DFT results

When SrAu4Si2 (space group Cmmm) is calculated with r²SCAN, the plasma frequency is 5.75 eV, the rms Fermi velocity is 7.95 ×10⁵ m/s, the resistivity times mean free path is 13.0 ×10⁻¹⁶ Ω m², the lowest plasma frequency is 5.46 eV, the highest plasma frequency is 6.01 eV and the resistivity times mean free path along best axis is 12.4 ×10⁻¹⁶ Ω m².
When Mg2Ag4ZnGa2 (space group C2/m) is calculated with r²SCAN, the mean Bader charge (Mg) is 1.56 e, the mean Bader charge (Ag) is -0.69 e, the mean Bader charge (Zn) is 0.24 e and the mean Bader charge (Ga) is -0.30 e.